Calculated properties

VO (vanadium oxide) (P63/mmc) by HSE06 hybrid DFT -> E_f -2.5 eV per atom [experiment: VO (NaCl type, Fm-3m): formation enthalpy -420 kJ/mol]
LiCo2O4 (Fd-3m) by r2SCAN meta-GGA -> E_f -1.5 eV per atom
H4S3O6Cl6 (C2) by r2SCAN+D4 -> E_f -0.7 eV per atom
NaSnAs (sodium tin arsenide) (P63mc) by DFT (PBE) -> E_f -0.3 eV per atom
Cs3ZnCl5 (cesium zinc chloride) (I4/mcm) by r2SCAN meta-GGA -> E_f -2.0 eV per atom
Cs3Y2Sb3 (Pmmn) by r2SCAN meta-GGA -> E_f -0.9 eV per atom
MnCu2 intermetallic (Fd-3m) by DFT (PBE) -> E_f 0.1 eV per atom
NaCo2S2 (sodium cobalt sulfide) (P-3m1) by r2SCAN meta-GGA -> E_f -0.6 eV per atom
Be2As2O7 (Imm2) by r2SCAN+rVV10 -> E_f -1.7 eV per atom
Cu3SiTe3 (R-3) by r2SCAN meta-GGA -> E_f 0.0 eV per atom
BaPd2As2 (barium palladium arsenide) (I4/mmm) by r2SCAN meta-GGA -> E_f -0.8 eV per atom
RbOsOF4 (C2/m) by r2SCAN+rVV10 -> E_f -2.3 eV per atom